C₆H₁₆CdN₂O₁₁ (C2/c, monoclinic) | r2SCAN + SOC | valence spin splitting: 0.00 meV | valence spin splitting coefficient α: 0.00 eV Å | conduction spin splitting: 0.00 meV | conduction spin splitting coefficient α: 0.00 eV Å
AlGaPd₂Co₂Mn₂ (P4̄m2, tetragonal) | r²SCAN | mean Bader charge (Mn): 0.70 e | mean Bader charge (Co): -0.41 e | mean Bader charge (Pd): -1.32 e | mean Bader charge (Ga): 0.32 e | mean Bader charge (Al): 1.75 e
Rb₂GeSe₃ (P1̄, triclinic) | r2SCAN+rVV10 | energy of formation: -1.03 eV/atom
Li2HgMnBr6 (R3) | HSE06 | calculated least direct gap: 2.68 eV | calculated band gap with spin-orbit coupling: 2.66 eV
K2CeTe3O12 (R-3m) | r2SCAN shifted to the HSE06 gap | refractive index at long wavelengths: 1.81 | electronic permittivity: 3.28 | refractive index at 589 nm: 1.85 | birefringence at long wavelengths: 0.053 | birefringence at 589 nm: 0.061 | Abbe number: 25
Sr2CuIrO6 (I4/m) | r2SCAN shifted to the HSE06 gap | calculated onset above band gap: 0.13 eV | onset of direct absorption at 10 per μm: 2.06 eV | direct absorption at 589 nm: 19 per μm | efficiency of an ideal solar cell 0.5 μm thick by direct absorption: 24.4 %
TbNdCs₂Te₄ (P3̄m1, trigonal) | r2SCAN+rVV10 shifted to the HSE06 gap | refractive index at 589 nm (across c): 2.86 | refractive index at 589 nm (along c): 2.64
DyLuCu2O2Se2 (P4mm) | HSE06 (remark: 4f levels left out) | calculated band gap: 2.28 eV
ZnRbPS₄ (P2₁/m, monoclinic) | r2SCAN+rVV10 | band centre from the valence band top (filled shells, S 3p): -2.56 eV
SeBr₂Cl₃F₆ (C2/m, monoclinic) | r2SCAN+rVV10 | reflectance (450 nm): 28 % | reflectance (550 nm): 29 % | reflectance (633 nm): 32 % | reflectance (650 nm): 34 %
Ni₂FeO₅B ludwigite | r2SCAN+U | net moment: 0.33 μB/atom
FeUAs (C2/m, monoclinic), Fe-57 Mossbauer data | r²SCAN | isomer shift against α-iron (Fe): 0.26 mm/s | quadrupole splitting (Fe): 1.83 mm/s | field gradient Vzz (Fe): 11.0 ×10²¹ V/m² | field gradient's asymmetry (Fe): 0.12 | spin moment in atomic sphere (Fe): 0.36 μB
Li2NiP2S6 (P312) | r²SCAN | energy of formation: -0.74 eV/atom
Ir₃Rh₂Fe₃ (Pmmm, orthorhombic) | r²SCAN | states at Fermi level with spin-orbit coupling: 0.85 per eV per atom | cohesive energy with spin-orbit coupling: 5.55 eV/atom
CrScMgS₄ (Imma, orthorhombic) | r²SCAN | bulk modulus: 80 GPa
CrFe14Zn (Cmmm) | r²SCAN | field gradient Vzz (Cr): 1.36 ×10²¹ V/m² | field gradient's asymmetry (Cr): 0.84 | quadrupole coupling size (Cr): 4.93 MHz | highest NQR line (Cr): 2.74 MHz | field gradient Vzz (Zn): 2.39 ×10²¹ V/m² | field gradient's asymmetry (Zn): 0.20